DFT results

HSE06 run on Ca8Mn8TiSi7O32 [Cm] finished: enthalpy of formation = -2.81 eV atom⁻¹
DD-RSH-CAM with spin-orbit coupling run on Ba4AgAuO6 [No. 63] finished: theoretical minimum direct energy gap less the fundamental gap with the dielectric-dependent range-separated hybrid DD-RSH-CAM = 0.06 eV
HSE06 with spin-orbit coupling run on strontium aluminate [No. 5] finished: offset of the lowest direct bandgap above the fundamental bandgap (HSE06 hybrid functional with spin–orbit interaction) = 0.15 eV, HSE06 energy gap without minus with spin-orbit interaction = 0.00 eV
r²SCAN+rVV10 run on ZrTaN [P4/nmm] finished: magnetic moment per atom = 0.00 μB/atom
py-sc-fermi, on r²SCAN's energies with HSE06's band edges run on MgSnP2 [I-42d], put: Na, on: Mg, density: 19, kelvin: 700, level: hse06-edges finished: log10 valence-band hole density (cm⁻³, T = 700 K) = 10.9, Fermi level relative to the VBM at 700 K = 1.24 eV
LDA run on Al2Hf5N3 [No. 166], compare: mixture finished: V0 (LDA) = 14.24 A^3/atom, LDA formation energy = -1.441 eV atom⁻¹
G0W0 with spin-orbit coupling run on BaZnS2 [No. 62] finished: theoretical electronic band gap = 3.43 eV
r²SCAN+U run on Sr16Ni15MnO48 [No. 8] finished: modulus of rigidity (G) = 50 GPa, Young's modulus (Y) = 129 GPa
r²SCAN run on Bi6RuO12 [P-1] finished: enthalpy of formation = -1.21 eV atom⁻¹
r²SCAN+rVV10 run on CsK4Bi4 [No. 12], (100) face finished: workfunction = 2.11 eV
the study of adsorption in the RPA (on RPBE's orbitals and structures) run on Cu3Au-type Pt3Zn, (111) face finished: ΔE_RPA(top − best non-top site) for CO = 0.04 eV, RPA energy of H at the top site relative to its most stable non-top site = 0.17 eV
r²SCAN run on Y8Ta8Pt48C [I4mm], no spin finished: density = 18.02 g cm⁻³, cohesive energy Ec = 6.62 eV atom⁻¹, Fermi-level density of states = 0.351 per eV per atom